1. F diffusion along the bcc W Σ3[1-10](112) STGB: PBEsol (remark: the same calculation in r2SCAN missed its lab check) F interstitial migration barrier along [1-10] 1.03 eV, F interstitial migration barrier along [11-1] 0.94 eV